When the (10-10) surface of YMgGa (P-62m) (ending in Y over Ga) is calculated with DFT (r2SCAN), the tensile surface stress averaged over directions is 0.8 N/m. We ran DFT (r2SCAN) on Cr5S8(11-1) (C2/m, no. 12) (top layer S, then S and Cr) and found that its tensile surface stress averaged over directions is 0.9 N/m. When the (001) surface of Ni3Sb (Pmmn) (ending in NiSb over 2 Ni) is calculated with DFT (r2SCAN), the tensile surface stress averaged over directions is 3.7 N/m. When Ru2HoSiC(112) (Cmcm, no. 63) (top layer Ru, then Si) is calculated with DFT (r2SCAN), the tensile surface stress averaged over directions is 2.0 N/m. When Ag2SrGeF8(001) (P2/m, no. 10) (top layer a half-occupied layer of Ag, then F) is calculated with DFT (r2SCAN), the tensile surface stress averaged over directions is -0.6 N/m. We ran DFT (r2SCAN) on the (100) surface of ZnB2O4 (C2/c) (ending in B over 2 O) and found that its tensile surface stress averaged over directions is 1.3 N/m. When AuCu3-type Ga3Sc(111) (top layer Ga3Sc, then Ga3Sc) is calculated with DFT (r2SCAN), the tensile surface stress averaged over directions is 2.5 N/m. We ran DFT (r2SCAN) on Pt2Ni5(31-1) (C2/m, no. 12) (top layer Pt2Ni5, then Pt2Ni5) and found that its tensile surface stress averaged over directions is 2.5 N/m. We ran DFT (r2SCAN) on RhNi4Nb(100) (F-43m, no. 216) (top layer a half-occupied layer of Rh, then 2 Ni) and found that its tensile surface stress averaged over directions is 1.5 N/m. We ran r2SCAN+rVV10 on a (10-1) slab of antimony telluride (Sb2Te3) (C2/m, no. 12) (top layer Te, then Sb) and found that its tensile surface stress averaged over directions is 0.1 N/m. When NiLaSb(10-10) (P63/mmc, no. 194) (top layer a half-occupied layer of La, then NiSb) is calculated with DFT (r2SCAN), the tensile surface stress averaged over directions is 0.2 N/m. When the (11-20) surface of In6Bi (R-3) (ending in half a plane of Bi over In) is calculated with DFT (r2SCAN), the tensile surface stress averaged over directions is -0.1 N/m. When Pd2LuSi2(103) (I4/mmm, no. 139) (top layer Pd, then Si) is calculated with DFT (r2SCAN), the tensile surface stress averaged over directions is 1.3 N/m. We ran DFT (r2SCAN) on a (100) slab of gadolinium monosilicide (GdSi) (Pnma, no. 62) (top layer Gd, then Si) and found that its tensile surface stress averaged over directions is 1.1 N/m. We ran r2SCAN+rVV10 on SnSCNF(011) (Pnma, no. 62) (top layer Sn, then NF) and found that its tensile surface stress averaged over directions is 0.0 N/m. We ran DFT (r2SCAN) on Al4Cu3Co(104) (P4/mmm, no. 123) (top layer Al4Cu3Co, then Al4Cu3Co) and found that its tensile surface stress averaged over directions is 3.6 N/m.